First-principles data

At the HSE level, Ba6YCr(BO3)6 (R-3) shows a calculated minimum direct energy gap of 5.39 eV, a ρ of 4.96 g/cc and a decomposition energy (negative if stable) of -15 meV/atom.